According to r2SCAN on r2SCAN+rVV10 geometries, an isolated slab with 6 metal-atom layers built from bulk P21/c HfO₂ in the (001) orientation (2×1 cell, bare, doped with 1 N for O and 1 F for O per 53 Å² cell, dopants in the outermost cation layer) (remark: the same calculation in r2SCAN+rVV10 missed its lab check) has a dopant segregation energy ΔE_seg from the middle of the film (negative when favoured) of -0.898 eV per N.
At the r2SCAN on r2SCAN+rVV10 geometries level, a free-standing (010) film of 6 cation layers cut from polar orthorhombic (Pca21) ZrO2 (polar axis c, 2×1 cell, bare, doped with 2 N for O and 1 O vacancy per 54 Å² cell, dopants in the outermost cation layer) (remark: the same calculation in r2SCAN+rVV10 missed its lab check; includes a rearrangement of a face with the dopants in the middle) shows a dopant segregation energy ΔE_seg from the middle of the film (negative when favoured) of -0.058 eV per N.
At the r2SCAN on r2SCAN+rVV10 geometries level, a free-standing (001) film of 6 cation layers cut from monoclinic (P21/c) Hf0.5Zr0.5O2 (Hf and Zr in alternate planes, 2×1 cell, bare, doped with 1 N for O and 1 F for O per 53 Å² cell, dopants in the outermost cation layer at the face with the lower vacuum level before doping) (remark: the same calculation in r2SCAN+rVV10 missed its lab check) shows a dopant segregation energy ΔE_seg from the middle of the film (negative when favoured) of -0.874 eV per N.
According to LDA on r2SCAN+rVV10 geometries, an unsupported (110) slab of rutile SnO₂ (space group P42/mnm) containing 6 cation layers (2×1 cell, bare, doped with 2 N for O and 1 O vacancy per 43 Å² cell, dopants in the outermost cation layer) (remark: the same calculation in r2SCAN+rVV10 missed its lab check) has a dopant segregation energy ΔE_seg from the middle of the film (negative when favoured) of -1.150 eV per N.